First-principles data

According to r2SCAN+rVV10, InSbS₃ in Pnma, orthorhombic has a density ρ of 4.67 g/cm³, an E_compound − E_competing phases of -11 meV atom⁻¹ and an atomization energy per atom of 3.49 eV atom⁻¹.

At the r²SCAN level, LiFe₅Pd₂N₂ in I4/mmm, tetragonal shows a density ρ of 7.70 g/cm³, an E_compound − E_competing phases of -14 meV atom⁻¹, an atomization energy per atom of 4.51 eV atom⁻¹ and a N(EF) of 0.42 per eV per atom.

According to optB86b-vdW, SrSiI in P3̄m1, trigonal has a density ρ of 4.24 g/cm³, an E_compound − E_competing phases of 99 meV atom⁻¹ and a N(EF) of 0.26 per eV per atom.

According to r²SCAN, Hf₂Zr₂In in I4/mmm, tetragonal has a density ρ of 9.61 g/cm³, an atomization energy per atom of 5.45 eV atom⁻¹ and a N(EF) of 1.03 per eV per atom.

At the r²SCAN level, Li₃Ti₄O₉ in C2/m, monoclinic shows a density ρ of 3.83 g/cm³, an atomization energy per atom of 6.04 eV atom⁻¹ and a N(EF) of 0.16 per eV per atom.

According to r²SCAN, CeSc₃(BO₃)₄ in R32, rhombohedral has a density ρ of 3.83 g/cm³, an E_compound − E_competing phases of -6 meV atom⁻¹ and an atomization energy per atom of 7.03 eV atom⁻¹.

At the r2SCAN+rVV10 level, LiAgB₂O₄ in P2₁, monoclinic shows a density ρ of 4.13 g/cm³, an E_compound − E_competing phases of 58 meV atom⁻¹ and an atomization energy per atom of 5.70 eV atom⁻¹.

According to r2SCAN+U, Rb2Mn2HCl5 in P4/mmm has a density ρ of 3.20 g/cm³ and an E_compound − E_competing phases of 29 meV atom⁻¹.

According to r2SCAN+rVV10, YScSe₃ in Pnma, orthorhombic has a density ρ of 5.14 g/cm³, an E_compound − E_competing phases of 6 meV atom⁻¹ and an atomization energy per atom of 5.41 eV atom⁻¹.

According to GGA-PBE, Sm2Rh15 in R-3m has a density ρ of 11.21 g/cm³ and a N(EF) of 1.35 per eV per atom.

According to r²SCAN, Cs₂TlSrBr₅ in Pm, monoclinic has a density ρ of 4.01 g/cm³, an E_compound − E_competing phases of 43 meV atom⁻¹ and an atomization energy per atom of 3.22 eV atom⁻¹.

According to r2SCAN+rVV10, Sn2P2S6 in Cmc21 has a density ρ of 3.20 g/cm³, an E_compound − E_competing phases of 36 meV atom⁻¹ and an atomization energy per atom of 3.64 eV atom⁻¹. When Sn2P2S6 (Pc) is measured, the density is 3.54 g/cm³ (298 K).